Computed values

## rhombohedral GaTi₃N₄ (space group R3̄m)
r2SCAN meta-GGA results
calculated density: 5.53 g/cm³
decomposition energy ΔEd (compound minus competing phases): 222 meV/atom
cohesive energy Ec: 5.90 eV per atom
DOS(EF): 0.35 per eV per atom

## monoclinic FePtInO₅ (space group Cm)
r2SCAN+U results
largest local moment: 4.01 Bohr magnetons
energetic preference for ferromagnetism over the lowest-lying alternative ordering: -99 meV per magnetic atom